Calculations on the (001) facet of orthorhombic W6V5Ti [Immm] (6.5 Å film) with r2SCAN+SOC yield a DOS within ~0.2 eV of EF of 1.050 states/eV per atom.